We ran HISS on O interstitial near the amorphous Al2O3/amorphous In3GaZn2O8 interface (1.3 Å from interface 1 in a-Al2O3, bonded to 2 O for q = +2 and to 3 Al for q = -2) (remark: one site in one model; includes a wider rearrangement of the stack; not converged with the cell's size; the same calculation in HSE06 missed its lab check) and found that its thermodynamic transition level ε(+1/0) relative to the valence band maximum of amorphous In3GaZn2O8 is 2.01 eV.
We ran HISS on N-on-O substitutional defect near the amorphous HfO2/amorphous In3GaZn2O8 heterointerface (d_int = 6.4 Å (in a-In3GaZn2O8, from interface #1)) (remark: one site in one model; includes a wider rearrangement of the stack; its depth differs with its charge; the same calculation in HSE06 missed its lab check) and found that its thermodynamic transition level ε(+5/+4) relative to the valence band maximum of amorphous In3GaZn2O8 is 1.30 eV and its thermodynamic transition level ε(+4/+2) relative to the valence band maximum of amorphous In3GaZn2O8 is 1.74 eV.